Simulation summary

crystal	symmetry	case	theory	remark	typical distance from Al to the nearest Al [Å]	typical distance from Al to the nearest Sn [Å]	typical distance from Al to the nearest Ni [Å]	typical distance from Sn to the nearest Sn [Å]	typical distance from Sn to the nearest Ni [Å]	typical distance from Ni to the nearest Ni [Å]
NiAl	Pm-3m	randomly placed Sn atoms on Al sites, 25.0 per 100 lattice sites, or 50% of the Al sites	PBEsol	the lattice partly rebuilt itself on relaxing; a cell changed shape, which a film might not allow	2.82	2.92	2.42	3.08	2.55	2.72